Simulation summary

barium gadolinium oxide (BaGdO₃) (#167), (101̄0) face, 7.1 Å film / PBEsol / electron affinity: 4.7 eV
scheelite-type calcium molybdenum oxide(101) surface, 4.7 Å film / r2SCAN / electron affinity: 2.7 eV
HgS₂SeZn₂(112̄0) surface (#156), 9.9 Å film / SCAN+rVV10 / electron affinity: 4.4 eV
bismuth indium gallium sulfide (BiIn₂GaS₆) (#11), (010) face, 3.8 Å film / r2SCAN / electron affinity: 3.9 eV